Simulation summary

Within LC-ωPBE, bismuth(III) oxide (Bi₂O₃) in R3̄c is found to have a calculated band gap of 8.17 eV. In experiments on Bi2O3 (phase not stated), the band gap is 2.8 eV (300 K, direct).
AlInSbBi in Pmm2 (-0.8% biaxial strain in the (010) plane) was studied in HSE06, where its calculated band gap equals 0.21 eV.
LaYAgZn in P4mm was studied in PBEsol, where its calculated band gap equals 0.00 eV.
Within LDA, Zr₂S₃Te in P3m1 (+1% biaxial strain in the (0001) plane, other dimensions held) is found to have a calculated band gap of 0.00 eV.
Within rVV10, As4SO3 in P1 is found to have a calculated band gap of 0.21 eV.
Within HSE06, HgZn₂Te₃ in P3m1 is found to have a calculated band gap of 1.07 eV.
Within MS-PBEl, Ca₂NiPtGa in Imm2 (at 6 GPa) is found to have a calculated band gap of 0.00 eV.
magnesium nitride (Mg₃N₂) in R3̄c (at 16 GPa) was studied in HSE06, where its calculated band gap equals 3.01 eV. Experimentally, Mg3N2 (anti-bixbyite, Ia-3) at ambient pressure has a band gap of 2.8 eV.
Within PBEsol, Y₂AgC in R3̄m is found to have a calculated band gap of 0.00 eV.
Within HSE06, HfPbO₄ in I4̄m2 is found to have a calculated band gap of 2.68 eV.
Within LDA, RhAl5 in P-62m is found to have a calculated band gap of 0.00 eV.
Within GW (G₀W₀@r²SCAN), ZrTi2Ni3Si3 in P3m1 (+3% biaxial strain in the (0001) plane, other dimensions held) is found to have a calculated band gap of 1.12 eV.